| crystal | symmetry | case | theory | result |
|---|---|---|---|---|
| Hf3S3Se2Te | No. 156 | substitutional Sb impurity at the Te site (Sb_Te), sublattice concentration 1/4 | r²SCAN+D3(BJ) | substitution energy 1.42 eV |
| PbI2 | - | Sn substituting for Pb in a sheet, 1 in 12 | DFT (PBEsol) | conduction band minimum below the vacuum level 3.87 eV |
| intermetallic Zr2Pd4ZnAl | No. 164 | - | PET-OMat-S (machine-learned potential) | lowest ω_opt(Γ) (< 0 if imaginary) 73.35 cm^-1 |
| intermetallic ScZrGa4 | No. 216 | substitutional Ti impurity at the Zr site (Ti_Zr), sublattice concentration 1/4 | r2SCAN meta-GGA | substitution energy 0.71 eV |